Calculated properties

Formula & Space group & Case & Theory & Remark & Result \\
\hline
BiIn2NiPd(11-20) surface & P3m1 & 8.9 Å film & r²SCAN+rVV10 & - & work function 4.38 eV \\
Ti4Eu3BaO10 & I4/mmm & - & MACE-MPA-0 (machine-learned potential) & - & bulk modulus 128 GPa \\
Mg3Ga & P-6m2 & (11-20) surface, 7.9 Å film & HSE06 hybrid DFT & - & calculated band gap 0.00 eV \\
Sn2Se3Te & Pmn21 & atomically thin sheet, 2 layers & r²SCAN+D3(BJ)-ATM & doubtful & ionization energy 5.42 eV \\
Gd2Te3 (gadolinium(III) telluride) & Pnma & (001) surface, 11.6 Å film & HSE06 hybrid DFT & doubtful: it includes the strain energy of another functional's geometry & surface energy 0.68 J/m2 \\
BaPt2Zn4 & P42/mnm & Au substituting for Pt, 1 in 8 & r2SCAN meta-GGA & - & substitution energy 0.66 eV \\
WV9 & P21/m & - & HSE06 hybrid DFT & - & calculated band gap 0.00 eV \\
ZrHf3C4(110) surface & P4/mmm & 4.6 Å film & r2SCAN meta-GGA & - & density of states within about 0.2 eV of the Fermi level 0.101 states/eV per atom \\
Al5GaP2As4 & P3m1 & neutral Ga on the Al site (Ga_Al) (site 5 of 5), 48-atom cell & r2SCAN meta-GGA & - & calculated widest gap near the Fermi level 1.689 eV; calculated gap between filled and empty levels 1.689 eV \\
YCuO3 & Pnma & - & PBEsol+U & - & calculated band gap 0.34 eV \\
Al6N2P3As & Cm & Zn incorporated on the Al sublattice (Zn_Al) (site 6 of 6), 1 in 18 & r2SCAN meta-GGA & - & lattice constant a 13.67 Å; lattice constant b 3.553 Å; lattice constant c 8.565 Å; mean distance from the doped site to its nearest neighbour 2.044 Å; change in volume per atom -0.387 % \\
SnAu2Sb2(11-20) surface & R-3m & 8.2 Å film & HSE06 hybrid DFT & doubtful & density of states within about 0.2 eV of the Fermi level 0.316 states/eV per atom \\